Computed values

* silicon (100)-(2×1) surface with one NH2 group and one hydrogen atom per dimer and the groups lined up on one side of the row, band of the Si-N stretch of NH2 bonded to Si (3 modes per cell) at the reacting site after the step N-H* + MoO2Cl2 → N-MoO2Cl* + HCl, 1.2 nm² cell: rev-vdW-DF2 (remark: not checked against measurements; the product may have lower forms) IR band intensity per simulation cell (electric field along the surface normal) 5.1 km/mol
* m-HfO2, complex formed by C on the O site and La on the Hf site (CO–LaHf), charge 0, spin 1/2, on the O site with 4 Hf at a mean 2.20 Å, about C1 symmetry, nucleus: O with 4 Hf at 2.20 to 2.22 Å, 2.7 Å from the atom with the most spin: r²SCAN on HSE06 geometries (remark: in a test radical the isotropic part was over 25% off the all-electron value) isotropic ¹⁷O HFCC -6.21 MHz, anisotropic ¹⁷O hyperfine coupling constant b (A∥ = a + 2b) -2.51 MHz
* solid Cd(C6H16N2)(hfac)2 (C6H16N2 has SMILES CCN(CC)CCN), molecular crystal, space group Pbca, 8 formula units per primitive cell, an ordered model of a disordered crystal: rev-vdW-DF2 mass per unit volume 1.876 g/cc, lattice constant along the shortest cell axis 11.090 angstrom, second-shortest cell length 14.888 angstrom, longest lattice parameter 27.558 angstrom
* single gold adatom on copper (100) subjected to 1.5% in-plane biaxial compression: DFT (PBEsol) (remark: not checked against measurements) minimum activation energy for surface diffusion by hopping 0.581 eV, barrier for replacement of a surface-layer atom by the adatom (exchange process) 1.088 eV
* the gas-phase silylation Ni(dmap)2 + Si2H6 → Ni(SiH3)(dmap) + SiH3OCH(CH2N(CH3)2)(CH3), dmap: 1-dimethylamino-2-propoxide: PW6B95-D3(BJ)//ωB97X-D3(BJ) (remark: not checked against measurements; the saddle lies below the separated products; part of the path wasn't followed, so the barrier may be higher) enthalpy of activation at 298 K from the separated reactants, triplet pathway 8.7 kJ/mol
* CCCC(CF2)O* → CCCC(CF)O* + F*, Al/Cu-terminated η2-CuAl(001), axes b < c < a: harmonic transition-state theory on rev-vdW-DF2 (remark: this method missed its lab check on barriers; the saddle has no imaginary mode on a rigid slab; the saddle is mainly another motion than the bond's breaking) decadic logarithm of the forward rate coefficient in s⁻¹ at 200 °C 10.0, decadic logarithm of the forward rate coefficient in s⁻¹ at 300 °C 10.4, decadic logarithm of the forward rate coefficient in s⁻¹ at 400 °C 10.7
* Ge-H cleavage, GeH2(GeH3)-H cluster for Ge, HF2⁻ with NH4⁺, aqueous, 3 further explicit waters, etchant at 1 mol/L, its parts already together, direct path with no adduct: ωB97M-V/SMD//B3LYP-D4 (remark: this method missed its lab check; ωB97M-V's barriers for Ge and SiGe are far above those from measured etch rates) activation free energy at 25 °C (largest rise from the reactants or any earlier minimum) 127.0 kJ/mol, log10 k (Eyring, per bond, k in s⁻¹, 25 °C, 1 M preassociated etchant) -9.5
* hydroxylated (0001) surface of α-Al2O3 with a bridging OH coverage of 15.3 per nm², ordered monolayer of the aminosilane C10H12F5NSi (O-H* + R-SiMe2(NMe2) → O-SiMe2R* + HNMe2, R = pentafluorophenyl), 2.04 molecules per nm², 2 per cell: BEEF-vdW on rev-vdW-DF2 geometries (remark: not checked against measurements) reaction energy per molecule relative to the uncoated surface and gas-phase molecules (negative = favorable) -0.24 eV
* amorphous indium gallium zinc oxide with an atomic ratio of In:Ga:Zn = 2:3:1, Ga atom (bonded to 4 O at 1.81 to 1.86 Å), defect-free, quenched sample 6: HSE06 on r²SCAN geometries (remark: such values missed their lab check; a learned potential made the glass) ⁷¹Ga quadrupole coupling constant (C_Q) -11.5 MHz
* a-SiO2 with a low mass density, reaction Si-O + HCl → Si-Cl + H-O of one molecule with one Si-O bond, at one 1.62 Å bond picked as typical, with the attacked Si bonded to 4 O, and the leaving O to 2 Si at an angle of 123° to the bond: PBE0-D3(BJ) on r²SCAN+rVV10 geometries (remark: the same calculation in r2SCAN+rVV10 missed its lab check on reaction energies; the glass is a bond-switching model) reaction energy ΔE referenced to the isolated molecule and the bare glass, negative if favorable 0.75 eV
* Σ3 (112)[1-10] symmetric tilt grain-boundary diffusion of the substitutional Ti–vacancy pair, vacancy on Al sites, in CsCl-type IrAl: RPBE (remark: not checked against measurements) energy of the defect at the boundary minus that of the same defect in bulk IrAl 0.07 eV
* oxygen vacancy near the Si4O5N2/Si(001) interface, 4.7 Å into the amorphous Si4O5N2 from interface 1, total charge 0, reaction: among the atoms of Si-Si + HF, a step that breaks F-H and forms Si-H and Si-F: RPBE (remark: one path at one site in one model; a more direct path may be much lower; may include a change elsewhere in the stack; the products have a lower arrangement; no saddle lies above both ends; not checked against measurements) activation energy for the reverse reaction, E_a,r 3.53 eV